Simulation summary

We ran r²SCAN on HSE06 geometries on Mn on B's site in BN (F-43m) (charge -1, spin 5/2, about Td symmetry, nucleus: B with 4 N at 1.56 to 1.57 Å, 4.42 Å from the atom with the most spin, mean of 12 alike) (remark: in a test radical the isotropic part was over 25% off the all-electron value) and found that its isotropic ¹¹B hyperfine coupling a is 0.05 MHz and its axial ¹¹B hyperfine coupling b (A∥ = a + 2b) is 0.26 MHz.